Task: estimate the GGA-PBE result for MgAgAs-type YAuPb.
Answer: density 10.19 g/cm³, energy above competing phases -66 meV/atom, cohesive energy 4.09 eV/atom and states at Fermi level 0.07 per eV per atom

Q: What does a learned potential, on a structure that the potential relaxed and DFT didn't give for ZnPd2TiO4 (P2/m)?
A: The volume by a learned potential, on a structure that it relaxed and DFT didn't is 11.58 Å³ per atom, the formation energy by a learned potential, on a structure that it relaxed and DFT didn't is -1.706 eV per atom and the energy above rivals by a learned potential, on a structure that it relaxed and DFT didn't is 125 meV per atom.

Task: estimate the r2SCAN meta-GGA result for lead titanate (Amm2).
Answer: magnetic moment 0.00 μB per atom

Task: estimate the r2SCAN meta-GGA result for AgRh(CO3)2 (P6_3/m).
Answer: density 5.00 g/cm³, energy above competing phases 2 meV/atom and cohesive energy 5.16 eV/atom

Q: What does r2SCAN meta-GGA give for ThIr2Al (R-3m)?
A: The density is 14.80 g/cm³, the cohesive energy is 6.95 eV/atom and the states at Fermi level is 0.488 per eV per atom.

Task: estimate the r2SCAN meta-GGA result for BeHCl (I2_12_12_1).
Answer: magnetic moment 0.00 μB per atom

Task: estimate the a learned potential, harmonic, on a structure that the potential relaxed and DFT didn't result for P4O7S (Pmc2_1).
Answer: lowest optical phonon at Γ (negative if imaginary) by a learned potential 48 cm⁻¹, highest phonon at Γ without the LO shift by a learned potential 1330 cm⁻¹, lowest phonon among the waves that double the cell (negative if imaginary) by a learned potential 34 cm⁻¹, most imaginary phonon (negative, or 0 if there is none) by a learned potential 0 cm⁻¹, top of the phonon spectrum by a learned potential 1331 cm⁻¹ and mean phonon frequency by a learned potential 502 cm⁻¹

Task: estimate the r²SCAN+rVV10 result for BaCuBi (P6_3/mmc).
Answer: plasmonic quality −ε1/ε2 at 532 nm 0.00, reflectance at 532 nm 48 %, transmittance of daylight through a film 10 nm thick 28 % and contrast of the reflectance between polarisations at 532 nm 12 points

Q: What does r2SCAN meta-GGA give for Cs2Au2Hg (Cm)?
A: The density is 7.08 g/cm³, the energy above competing phases is 71 meV/atom and the cohesive energy is 1.99 eV/atom.

Task: estimate the r2SCAN meta-GGA result for SrCaTe2O6 (P-1).
Answer: magnetic moment 0.00 μB per atom

Task: estimate the r2SCAN meta-GGA result for Tc2RuP4 (C2/m).
Answer: formation energy -0.64 eV per atom

Q: What does rev-vdW-DF2 give for TaI2Br3 (Pmmn)?
A: The volume is 40.3 Å³ per atom.

Task: estimate the r²SCAN, from the optical spectrum result for Pd4GaAl5 (P-3m1).
Answer: plasma energy of the free electrons 5.76 eV

Q: What does r2SCAN meta-GGA give for LiMg2Pd5B2 (P4/mbm)?
A: The density is 7.68 g/cm³, the energy above competing phases is 102 meV/atom, the cohesive energy is 4.23 eV/atom and the states at Fermi level is 0.28 per eV per atom.

Q: What does r2SCAN meta-GGA give for RbKSnO2 (P2_1/m)?
A: The density is 3.66 g/cm³, the energy above competing phases is 44 meV/atom and the cohesive energy is 3.58 eV/atom.

As measured, Na2CaSiO4 (P213) has a density of 2.79 g/cm³ (isometric).
Q: What does r2SCAN meta-GGA give for sodium calcium orthosilicate (P2_13)?
A: The density is 2.89 g/cm³, the energy above competing phases is 65 meV/atom and the cohesive energy is 5.20 eV/atom.

Q: What does r2SCAN meta-GGA give for Ti6BP2 (P-62m)?
A: The density is 4.76 g/cm³, the energy above competing phases is -22 meV/atom, the cohesive energy is 5.58 eV/atom and the states at Fermi level is 0.29 per eV per atom.

Measurements on NaAlH4 (phase not stated) find a density of 1.28 g/cm³ (experimental density, tetragonal).
Task: estimate the r2SCAN meta-GGA result for sodium alanate (P-6).
Answer: density 1.10 g/cm³, energy above competing phases 42 meV/atom and cohesive energy 2.50 eV/atom

Q: What does r2SCAN meta-GGA give for LuAlB4 (Cmmm)?
A: The share of sunlight that a flat surface absorbs is 46 %, the plasmonic quality −ε1/ε2 at 633 nm is 0.01 and the reflectance at 633 nm is 51 %.

Task: estimate the r²SCAN+rVV10 result for RbCuTe (Pnma).
Answer: formation energy -0.65 eV per atom

Q: What does r2SCAN meta-GGA give for lanthanum monogermanide (Cmcm)?
A: The volume is 27.0 Å³ per atom.

Task: estimate the r2SCAN meta-GGA result for SrNiGe3 (I4mm).
Answer: density 6.37 g/cm³, energy above competing phases -14 meV/atom, cohesive energy 4.08 eV/atom and states at Fermi level 0.34 per eV per atom

Q: What does r²SCAN+rVV10 give for LiCuZrS3 (P2_1/m)?
A: The static dielectric constant is 18.3.

Q: What does r2SCAN meta-GGA give for CaHgSn (P63mc)?
A: The formation energy is -0.60 eV per atom.